Within PET-OMAD-S+D3(BJ) (machine-learned potential), a (11-20) slab of AsLi3 [P6/mmm] (11.3 Å film) is found to have a specific surface energy of 0.80 J m-2.
Within DFT-PBEsol, the (11-20) surface of HgZnSSe [P3m1] (8.0 Å film) is found to have an IP of 5.66 eV.
Within SevenNet-l3i5 (machine-learned potential), the (110) surface of NaLiSe [F-43m] (4.6 Å film) (remark: doubtful: the cells may differ in a second way, such as a distortion that only some of them made, so their differences needn't come from the stated change) is found to have a specific surface energy of 0.28 J m-2.
A (11-20) slab of WZ AsGa (12.0 Å film) was studied in PBE+D4, where its electron affinity (EA) equals 3.86 eV. Experiment gives AsGa (F-43m) an electron affinity of 4.05 eV.
A (11-20) slab of CoNiSi4 [R-3m] (7.5 Å film) was studied in DFT (r2SCAN) (remark: doubtful), where its D(E) averaged from about 0.2 eV below to about 0.2 eV above EF equals 0.367 states/eV per atom.
Within DFT-PBE, potassium on the strontium site in AsPPd2Sr [P4mm] (16.7% K) is found to have a unit-cell edge length a of 4.284 angstrom, a c-axis lattice parameter of 5.335 angstrom, a ⟨dNN⟩ (dopant site, 16-fold coordination) of 3.373 angstrom and a change in cell volume per atom of 0.027 %.
Hg2Te3Zn [Cc] was studied in PET-MAD-S 1.6 (machine-learned potential), where its G_Hill equals 16.10 GPa, its Young's modulus (Voigt–Reuss–Hill average) equals 42.84 GPa, its highest Γ-point phonon frequency of the simulation cell equals 174.8 cm^-1, its ν (Hill average) equals 0.330, its longitudinal acoustic velocity (polycrystalline average) equals 2.984 km s⁻¹ and its vt (polycrystal) equals 1.502 km s⁻¹.
The (10-10) surface of 2H-SiC [P63mc] (16.1 Å film, hydrogen-capped) was studied in DFT (LDA), where its electron affinity (EA) equals 2.44 eV.
The (11-20) surface of In2AlP2As [P3m1] (6.1 Å film) was studied in DFT-PBEsol, where its avg. NN distance rNN equals 2.461 angstrom, its slab thickness d between the centres of the outermost atoms equals 4.864 angstrom and its smallest interatomic separation equals 2.350 angstrom.
Within DFT-PBE, the (110) surface of Ti3MoCo2 [Fmm2] (6.4 Å film) is found to have a specific surface energy of 2.33 J m-2.
Within MACE-MPA-0 (machine-learned potential), B4Co5Lu2Ru [Cmmm] is found to have a G_Hill of 105.3 GPa, a Young's modulus (Voigt–Reuss–Hill average) of 267.1 GPa, a highest Γ-point phonon frequency of the simulation cell of 688.4 cm^-1, a mixing energy relative to LuCo3B2 and LuRu3B2 in the P6/mmm structure of 10.24 meV/atom, a ν (Hill average) of 0.268 and a longitudinal acoustic velocity (polycrystalline average) of 5.807 km s⁻¹.
Within DFT (LDA), lanthanum on the barium site in Ba4KOSb3 [Fmmm] (1 in 16) (remark: doubtful: the moment doesn't fit the electron count, so bands are partly filled on this k-mesh) is found to have a total magnetic moment per cell of 0.876 Bohr magnetons and a maximum local spin moment of 0.040 Bohr magnetons.